Simulation summary

| Compound | Symmetry | System | experiment | Functional | Result |
|---|---|---|---|---|---|
| C$_4$H$_4$N$_8$O$_2$ | P2$_1$/c, #14 | under 6 GPa pressure | - | MGGAC | calculated direct gap E$_g$,dir 2.525 eV |
| ordered AuAl$_{0.5}$Ga$_{0.5}$S$_{0.5}$Se$_{1.5}$ | P1, #1 | - | - | HSE06 | calculated direct gap E$_g$,dir 2.570 eV |
| Ba2SrI6 | P-62m | +1.6% uniaxial strain along [11-20] | - | HSE06 | calculated direct gap E$_g$,dir 3.777 eV; energy relative to the unstrained structure 0.675 meV/atom; σ$_{uniaxial}$ (tensile > 0) 0.314 GPa |
| monoclinic CaTiP2O8 | C2/m, monoclinic | +2.4% biaxial strain in the (100) plane | - | HSE06 | calculated direct gap E$_g$,dir 4.055 eV; optical transition energy (median) 11.32 eV |
| Hg$_2$ZnSeTe$_2$ | P3m1, #156 | - | - | PBE0 | calculated direct gap E$_g$,dir 0.669 eV |
| C$_7$H$_6$N$_4$S | P$\bar{1}$, #2 | under 1.5 GPa pressure | - | r2SCAN+D3(BJ) | calculated direct gap E$_g$,dir 2.098 eV |
| CsRbLi2Br4 | Imm2 | +2.4% shear strain between [100] and [010] | - | HSE06 | calculated direct gap E$_g$,dir 5.315 eV |
| Zn2SeS | Pmc21 | - | - | PBEsol | calculated direct gap E$_g$,dir 1.625 eV |
| Ti3Pt2NiSi3 | P3m1 | - | - | AK13 | calculated direct gap E$_g$,dir 1.352 eV |
| COTe | R3m, #160 | - | - | HSE06+D3 | calculated direct gap E$_g$,dir 4.149 eV; hole conductivity effective mass (directional harmonic mean) 1.732 m0 |
| Li$_3$AgCl$_4$ | R3m, #160 | - | - | HSE06 | calculated direct gap E$_g$,dir 4.200 eV |
| In$_2$AlP$_2$As | P3m1, #156 | -0.8% (0001) biaxial strain | - | r2SCANh | calculated direct gap E$_g$,dir 1.580 eV |
| ordered In$_{0.2}$Al$_{0.8}$As$_{0.8}$Sb$_{0.2}$ | I$\bar{4}$m2, #119 | biaxially strained by +2.4% in the (001) plane, cell otherwise fixed | - | TASK | calculated direct gap E$_g$,dir 1.907 eV |
| Ag$_2$PbSiO$_4$ | I$\bar{4}$, #82 | under 4 GPa pressure | - | HSE06 | calculated direct gap E$_g$,dir 2.679 eV |
| CdTiN$_2$ | P3m1, #156 | in the ZnTiN$_2$ lattice | - | DD-r2SCANH | calculated direct gap E$_g$,dir 2.440 eV |
| Cs$_2$CuIrBr$_6$ | Fm$\bar{3}$m, #225 | - | - | HSE06 | calculated direct gap E$_g$,dir 1.405 eV |
| InAl$_6$Sb$_7$ | R3, #146 | in the InGa$_6$Sb$_7$ lattice | - | LDA | calculated direct gap E$_g$,dir 1.437 eV |
| C$_9$H$_7$N$_5$ | P$\bar{1}$, #2 | under 3 GPa pressure | - | DD-r2SCANH | calculated direct gap E$_g$,dir 5.889 eV |
| Ga$_2$O$_3$ | Pnma, #62 | - | Ga2O3 (β, C2/m): smallest direct gap = 4.9 eV (ARPES) | r2SCAN | calculated direct gap E$_g$,dir 2.250 eV |
| BeMg$_3$S$_2$Se$_2$ | R3m, #160 | - | - | HSE06 | calculated direct gap E$_g$,dir 3.575 eV |
| RbHg$_2$ScTe$_4$ | I222, #23 | - | - | PBEsol | calculated direct gap E$_g$,dir 1.552 eV |
| tetragonal LaVO4 | I41/amd | +2.25% biaxial strain in the (001) plane | - | HSE06 | calculated direct gap E$_g$,dir 4.713 eV; energy relative to the unstrained structure 7.579 meV/atom; mean in-plane normal stress in the tension-positive convention 3.615 GPa |
| C8H4N2 | P21/c | at 1 GPa | - | optB88-vdW | calculated direct gap E$_g$,dir 3.216 eV |
| Sr$_2$UZnO$_6$ | Fm$\bar{3}$m, #225 | - | - | HSE06 | calculated direct gap E$_g$,dir 3.707 eV |